DFT results

Calculations on the hafnium zirconium palladium antimonide HfZr₂Pd₄Sb₄ [Pm, monoclinic] with r2SCAN meta-GGA yield a mean atomic volume of 20.9 Å^3/atom.
Calculations on monoclinic cerium niobate with r2SCAN+U yield a single-crystal elastic constant C46 of 5.3 GPa.
Calculations on the Ba-Ir-Zn compound Ba₃Ir₄Zn₂ [C2/m, monoclinic] with r2SCAN meta-GGA yield a mean atomic volume of 24.3 Å^3/atom.
Calculations on Rb3NaPu2Se6 [C2/m] with r2SCAN+rVV10 yield a Pu-site μ_spin magnitude (incl. SOC) of 3.98 Bohr magnetons.